Simulation summary

Q: What does LAK on r2SCAN geometries give for an O atom (bonded to 1 In, 1 Ga and 2 Zn; to 2 In and 2 Zn without the defect; 3.63 Å from the defect) at an O vacancy (charge 0; the missing O was bonded to 2 In, 1 Ga and 1 Zn; nearest metals In at 2.1 Å, Zn at 2.2 Å, In at 2.3 Å, Ga at 2.4 Å and Zn at 3.3 Å) in amorphous InGaZnO4 (remark: such values missed their lab check; a learned potential made the glass)?
A: The ¹⁷O quadrupolar coupling constant C_Q is -1.52 MHz.